Simulation summary

- hcp Ru(0001) / 4 atomic planes of bcc Ta(110) / fcc Rh(111) junction, lowest layer named first, shared in-plane supercell holding 11:9:11 surface cells, peak strain 0.3%, angle between close-packed rows across the lower interface 5°, across the upper 5°: DFT (r2SCAN) (remark: an idealized interface) vertical distance between the facing atomic planes of Ta and the Rh above it 2.21 Å, smallest Ta–Rh nearest-neighbour separation across the upper Ta/Rh interface 2.58 Å
- CsCl-type RuAl(110) / 4 atomic planes of rock-salt TiN(001) / CsCl-type RuAl(110) junction, lowest layer named first, shared in-plane supercell holding 7:10:7 surface cells, peak strain 0.9%, angle between close-packed rows across the lower interface 9°, across the upper 9°: DFT (r2SCAN) (remark: an idealized interface; a lower structure may exist) interlayer spacing at the bottom RuAl/TiN interface 2.39 Å, shortest Al–N interatomic distance at the lower RuAl/TiN interface 2.43 Å, shortest Al–Ti interatomic distance at the lower RuAl/TiN interface 2.78 Å, shortest Ru–N interatomic distance at the lower RuAl/TiN interface 2.10 Å, shortest Ru–Ti interatomic distance at the lower RuAl/TiN interface 2.26 Å
- the MnP-type NiSi(010) / 4 atomic planes of rock-salt TiN(001) / MnP-type NiSi(010) junction, listed from the bottom up, matched at 5:16:5 surface cells, strained by up to 3%, each crystal's close-packed rows turned from the last one's by 3° then 3°: DFT (r2SCAN) (remark: an idealized interface; a lower structure may exist) perpendicular distance from the topmost atomic plane of TiN to the first atomic plane of the NiSi above 2.34 Å, shortest N–Si interatomic distance at the upper NiSi/TiN interface 1.78 Å, shortest N–Ni interatomic distance at the upper NiSi/TiN interface 1.91 Å, shortest Ti–Si interatomic distance at the upper NiSi/TiN interface 2.57 Å, shortest Ti–Ni interatomic distance at the upper NiSi/TiN interface 2.64 Å
- C11b MoSi2(110)/TiN(111)/C11b MoSi2(110) junction with 7 atomic layers of N-terminated rock-salt TiN, lowest layer named first, shared in-plane supercell holding 3:7:3 surface cells, peak strain 0.8%, angle between close-packed rows across the lower interface 19°, across the upper 19°: DFT (r2SCAN) (remark: an idealized interface) interlayer spacing at the bottom MoSi2/TiN interface 1.66 Å, shortest Si–N interatomic distance at the lower MoSi2/TiN interface 1.82 Å, shortest Si–Ti interatomic distance at the lower MoSi2/TiN interface 2.97 Å, shortest Mo–N interatomic distance at the lower MoSi2/TiN interface 2.11 Å, shortest Mo–Ti interatomic distance at the lower MoSi2/TiN interface 2.80 Å
- bcc Mo(001) / fcc Rh(001) junction, bottom layer named first, 10:13 surface-cell coincidence, residual strain ≤ 1.4%, close-packed rows at 15° to those of the preceding crystal: DFT (r2SCAN) (remark: an idealized interface) out-of-plane layer separation Δz across the Rh-on-Mo interface 1.37 Å, minimum Mo-Rh distance between the bottom Mo layer and the top Rh layer 2.51 Å
- bcc Mo(110) / MnP-type PdSi(010) junction, bottom layer named first, 15:3 surface-cell coincidence, residual strain ≤ 2.6%, close-packed rows at 2° to those of the preceding crystal: DFT (r2SCAN) (remark: an idealized interface) interface interlayer spacing, Mo below, PdSi above 2.29 Å, smallest Mo–Si spacing between the lower Mo and the upper PdSi 2.48 Å, smallest Mo–Pd spacing between the lower Mo and the upper PdSi 2.78 Å
- fcc Cu(111) / D022 Al3Ti(112) junction, bottom layer named first, 15:3 surface-cell coincidence, residual strain ≤ 2.2%, close-packed rows at 11° to those of the preceding crystal: DFT (r2SCAN) (remark: an idealized interface) interface interlayer spacing, Cu below, Al3Ti above 2.17 Å, smallest Cu–Al spacing between the lower Cu and the upper Al3Ti 2.37 Å, smallest Cu–Ti spacing between the lower Cu and the upper Al3Ti 2.44 Å
- C54 TiSi2(001) / 7 atomic planes of N-terminated rock-salt TiN(111) / C54 TiSi2(001) junction, bottom layer first, surface-cell ratio 3:7:3, strain ≤ 3%, close-packed rows twisted 18° at the lower interface and 18° at the upper, axes ordered a < b < c: DFT (r2SCAN) (remark: an idealized interface) perpendicular distance from the topmost atomic plane of TiN to the first atomic plane of the TiSi2 above 1.63 Å, shortest N–Si interatomic distance at the upper TiSi2/TiN interface 1.81 Å, shortest N–Ti interatomic distance at the upper TiSi2/TiN interface 1.92 Å, shortest Ti–Si interatomic distance at the upper TiSi2/TiN interface 2.91 Å, shortest Ti-Ti distance (between the TiN and the upper TiSi2) 2.75 Å